Calculated properties

| compound | symmetry | system | method | remark | result |
|---|---|---|---|---|---|
| Ru | P63/mmc | dissolved Y | r2SCAN | this method missed its lab check on differences between solutes | equilibrium vacancy-mechanism diffusion activation energy Q, measured from its lowest-energy site 4.25 eV |
| SiH2I2* dissociation to SiHI2* and H* on the Co/Si-terminated CoSi(100) surface at a preadsorbed CH2CHCH2 coverage of 3.4 nm⁻² | - | in-plane cell area 1.17 nm² | optB88-vdW//rev-vdW-DF2 | the same calculation in rev-vdW-DF2 missed its lab check on clean surfaces' barriers; the layer rearranges into a higher form than its reference, and a lower one may exist; it may split as it lands | energy barrier for the surface reaction from the adsorbed initial state 0.02 eV |
| an extra Ag atom in hydrogenated amorphous silicon carbonitride (SiCN:H) with 21% H | - | charge +1, mean over cells' lowest sites | r2SCAN | this method missed its lab check; the glass is a bond-switching model; the guest binds to a flaw of the glass in some cells | NN distance around Ag 1.96 angstrom |
| a free-standing (001) film of 6 cation layers cut from polar orthorhombic (Pca21) Hf0.5Zr0.5O2 | - | polar axis c, Hf and Zr in alternate planes, 1×2 cell, with 2 × (OH⁻ added on the positive face and H⁺ added on the negative face), doped with 2 Ga for Hf and 1 O vacancy per 53 Å² cell, dopants in the outermost cation layer at the polarization's negative face | r2SCAN+rVV10 | not checked against measurements; includes a lasting rearrangement of the host; sensitive to the arrangement of H; the k-mesh can miss a band edge | IE (positive polar face) 6.62 eV; ionisation energy at the polarisation's negative face 5.63 eV; electron affinity of the positive polar surface 2.94 eV; electron affinity χ of the negatively poled surface 1.96 eV; theoretical band-gap energy (counting any surface states) 3.7 eV |